First-principles data

| Compound | Space group | Case | Theory | Remark | Result |
|---|---|---|---|---|---|
| cubic RhAl | No. 221 | unsupported 0.63-nm-thick nanosheet with (110) faces, made, 3 atomic layers | RPBE on rescaled r2SCAN geometries | - | electronic density of states at the Fermi energy, N(EF) 0.513 states/(eV atom) |
| cubic RuAl | No. 221 | freestanding [111]-oriented nanowire, 0.57 nm in diameter,, 10 atoms per repeat, as Al5Ru5 | RPBE on rescaled r2SCAN geometries | - | electronic density of states at the Fermi energy, N(EF) 0.969 states/(eV atom) |
| cubic NiSi2 | No. 225 | freestanding [110]-oriented nanowire, 1.66 nm in diameter,, 63 atoms per repeat, as Ni21Si42 | RPBE on rescaled r2SCAN geometries | - | electronic density of states at the Fermi energy, N(EF) 0.450 states/(eV atom) |
| Mo | Im-3m | free-standing 0.45 nm thick (110) film, 2 atomic layers | r2SCAN | - | electronic density of states at the Fermi energy, N(EF) 0.917 states/(eV atom) |
| cubic Cu | No. 225 | phosphorus atoms randomly occupying copper lattice sites, 5.8 per 100 lattice sites | PBEsol | - | electronic density of states at the Fermi energy, N(EF) 0.30 states/(eV atom) |
| NiAl | Pm-3m | free-standing 0.74 nm thick (111) film, 9 atomic layers, both faces Al-terminated, with 7.1 Cl atoms/nm² adsorbed in an ordered layer on the top face | RPBE on rescaled r2SCAN geometries | - | DOS(EF) normalised by the number of atoms in the conductor 0.587 states/(eV atom) |
| cubic W | No. 229 | unsupported 0.73-nm-thick nanosheet with (111) faces, made, 8 atomic layers | PBEsol on rescaled r2SCAN geometries | functionals differ widely on its moments | electronic density of states at the Fermi energy, N(EF) 1.57 states/(eV atom) |
| orthorhombic PtSi | No. 62 | unsupported 1.08-nm-thick nanosheet with (010) faces, made, 6 atomic layers | r2SCAN | - | electronic density of states at the Fermi energy, N(EF) 0.342 states/(eV atom) |
| tetragonal TaP | No. 109 | unsupported 0.57-nm-thick nanosheet with (001) faces, made, 4 atomic layers, unlike faces with the top one Ta-terminated | r2SCAN | magnetic here, unlike the bulk, perhaps spuriously; functionals differ widely on its moments | electronic density of states at the Fermi energy, N(EF) 0.438 states/(eV atom) |
| cubic CoSi2 | No. 225 | freestanding [110]-oriented nanowire, 0.62 nm in diameter,, 9 atoms per repeat, as Co3Si6 | RPBE on rescaled r2SCAN geometries | functionals differ widely on its moments | electronic density of states at the Fermi energy, N(EF) 0.680 states/(eV atom) |
| tetragonal CuAl2 | No. 140 | hydrogen atoms inserted at random interstitial positions, 6.2 per 100 lattice sites | r2SCAN on PBEsol geometries | - | electronic density of states at the Fermi energy, N(EF) 0.28 states/(eV atom) |
| cubic Ir | No. 225 | oxygen atoms inserted at random interstitial positions, 12.0 per 100 lattice sites | r2SCAN on PBEsol geometries | - | electronic density of states at the Fermi energy, N(EF) 0.89 states/(eV atom) |
| tetragonal NbAs | No. 109 | freestanding [110]-oriented nanowire, 0.96 nm in diameter,, 20 atoms per repeat, as Nb10As10 | PBEsol on rescaled r2SCAN geometries | partly reconstructed from the ideal cut | electronic density of states at the Fermi energy, N(EF) 0.648 states/(eV atom) |
| cubic Al3Sc | No. 221 | unsupported 0.72-nm-thick nanosheet with (110) faces, made, 5 atomic layers, both faces Al-terminated, with 4.2 O atoms/nm² adsorbed in an ordered layer on the top face | PBEsol on rescaled r2SCAN geometries | - | DOS(EF) normalised by the number of atoms in the conductor 0.355 states/(eV atom) |
| Ru80N20 with an amorphous structure | - | melt-quenched | r2SCAN on PBEsol geometries | a learned potential made the glass | D(EF) 0.83 states/(eV atom) |
| cubic Ta | No. 229 | unsupported 1.17-nm-thick nanosheet with (110) faces, made, 5 atomic layers, with 6.5 N atoms/nm² adsorbed in an ordered layer on the top face | PBEsol + non-self-consistent spin-orbit coupling on rescaled r2SCAN geometries | - | DOS(EF) normalised by the number of atoms in the conductor 1.28 states/(eV atom) |
| IrAl | Pm-3m | free-standing 0.64 nm thick (110) film, 3 atomic layers, with 7.9 F atoms/nm² adsorbed in an ordered layer on the top face | PBEsol + non-self-consistent spin-orbit coupling on rescaled r2SCAN geometries | - | DOS(EF) normalised by the number of atoms in the conductor 0.475 states/(eV atom) |
| cubic Pt | No. 225 | unsupported 1.18-nm-thick nanosheet with (100) faces, made, 6 atomic layers | PBEsol + non-self-consistent spin-orbit coupling | - | electronic density of states at the Fermi energy, N(EF) 1.80 states/(eV atom) |
| tetragonal Re2Al | No. 139 | rhenium atoms randomly occupying aluminum lattice sites, 6.2 per 100 lattice sites, or 19% of the Al sites | LDA on PBEsol geometries | - | electronic density of states at the Fermi energy, N(EF) 0.45 states/(eV atom) |
| orthorhombic TiSi2 | No. 70 | unsupported 0.43-nm-thick nanosheet with (001) faces, made, with a the shortest axis and c the longest, 2 atomic layers | PBEsol on rescaled r2SCAN geometries | - | electronic density of states at the Fermi energy, N(EF) 0.916 states/(eV atom) |
| cubic Al | No. 225 | unsupported 2.3-nm-thick nanosheet with (111) faces, made, 10 atomic layers | RPBE on rescaled r2SCAN geometries | - | electronic density of states at the Fermi energy, N(EF) 0.389 states/(eV atom) |
| hexagonal Ti | No. 194 | carbon atoms inserted at random interstitial positions, 3.1 per 100 lattice sites | r2SCAN on PBEsol geometries | - | electronic density of states at the Fermi energy, N(EF) 0.72 states/(eV atom) |
| RhSi | Pnma | randomly placed Rh atoms on Si sites, 6.0 per 100 lattice sites, or 12% of the Si sites | LDA on PBEsol geometries | many defects may have changed form on relaxing; a cell changed shape, which a film might not allow | electronic density of states at the Fermi energy, N(EF) 0.45 states/(eV atom) |
| cubic AuAl2 | No. 225 | chemical (antisite) disorder, long-range order parameter 0.74, where 1 is ordered and 0 random | PBEsol | - | electronic density of states at the Fermi energy, N(EF) 0.30 states/(eV atom); excess energy per atom over the defect-free crystal 0.137 eV/atom |
| Au | Fm-3m | free-standing 1.07 nm diameter [100] nanowire, 21 atoms per repeat | PBEsol on rescaled r2SCAN geometries | - | electronic density of states at the Fermi energy, N(EF) 0.379 states/(eV atom) |
| amorphous Ti5Si3 | - | melt-quenched | LDA on PBEsol geometries | a learned potential made the glass | D(EF) 0.89 states/(eV atom); energy above the P63/mcm crystal 0.276 eV/atom |
| hexagonal MoP | No. 187 | unsupported 1.78-nm-thick nanosheet with (11-20) faces, made, 11 atomic layers | PBEsol + non-self-consistent spin-orbit coupling on rescaled r2SCAN geometries | functionals differ widely on its moments | electronic density of states at the Fermi energy, N(EF) 0.786 states/(eV atom) |
| cubic CoAl | No. 221 | freestanding [100]-oriented nanowire, 1.27 nm in diameter,, 32 atoms per repeat, as Al16Co16 | PBEsol | - | electronic density of states at the Fermi energy, N(EF) 0.612 states/(eV atom) |
| tetragonal W2N | No. 141 | chlorine atoms randomly occupying nitrogen lattice sites, 12.0 per 100 lattice sites, or 36% of the N sites | r2SCAN on PBEsol geometries | the lattice partly rebuilt itself on relaxing; a cell changed shape, which a film might not allow; not fully relaxed | electronic density of states at the Fermi energy, N(EF) 0.44 states/(eV atom) |
| cubic Ag | No. 225 | freestanding [111]-oriented nanowire, 0.47 nm in diameter,, 7 atoms per repeat | RPBE on rescaled r2SCAN geometries | run without spin, though it may be magnetic | electronic density of states at the Fermi energy, N(EF) 1.17 states/(eV atom) |
| hexagonal WC | No. 187 | unsupported 0.71-nm-thick nanosheet with (0001) faces, made, 5 atomic layers, both faces W-terminated | r2SCAN | - | electronic density of states at the Fermi energy, N(EF) 0.296 states/(eV atom) |
| tetragonal Al3Ti | No. 139 | random distribution of titanium vacancies, D022 structure, 12.0 per 100 lattice sites, or 48% of the Ti sites | LDA on PBEsol geometries | many defects may have changed form on relaxing; a cell changed shape, which a film might not allow | electronic density of states at the Fermi energy, N(EF) 0.47 states/(eV atom) |